First-principles data

Calculations on TiRu3C (Pm-3m) (on the lattice of ZrRu3C) with SOGGA (remark: without LO-TO splitting) yield an ω_max(Γ) of 550 cm-1.